According to r²SCAN+rVV10, ThSb3N in P21/m has a shear modulus of 28 GPa and a Young's modulus of 72 GPa.
At the r2SCAN level, AcGe2 in P6/mmm shows a net magnetic moment of 0.0 μB/atom.
At the r2SCAN level, Sc7Ti22TaW3N33 in P1 shows a bulk modulus of 271 GPa.
At the r²SCAN+rVV10 level, MoSeS in P-3m1 shows a formation energy of -0.9 eV/atom.
At the r2SCAN level, Co4AlB4 in Immm shows a formation energy of -0.3 eV/atom.
At the the study of a defect (r²SCAN+rVV10, against HSE06's band edges, with one trapped carrier's self-interaction removed) level, a Li antisite on the Mg site (LiMg) in Rb2LiCuMg2Te4 in C222 shows a defect's formation energy in mid-gap, under the growth that favours it of -0.17 eV.
According to r2SCAN, a dilute O dopant in Sc3HfC2 in P3m1 has a heat of solution of O on C's site of -6.79 eV, a heat of solution of O on C's site at saturation of 0.03 eV and a change of volume by one atom of O on C's site of -7.9 Å³.
At the r²SCAN+rVV10 level, CaP2O6 in C2/c shows a shear modulus of 21 GPa and a Young's modulus of 56 GPa. Experimentally, CaP2O6 (amorphous) has a Young's modulus of 55.3 GPa (293 K).